{"compound": "monoclinic Sn3CSi6", "space_group": "Cm, monoclinic", "method": "LAK", "remark": "doubtful: it includes the strain energy of another functional's geometry", "enthalpy of mixing ΔH_mix from the Cm end members Sn2Si3 and C2Si3 [meV per atom]": -21.44}
{"compound": "SnC3Si6", "space_group": "Cm", "method": "PET-OMAD-S (machine-learned potential)", "remark": "doubtful: the cell and its end members may not have kept one structure", "enthalpy of mixing ΔH_mix from the Cm end members Sn2Si3 and C2Si3 [meV per atom]": -64.56}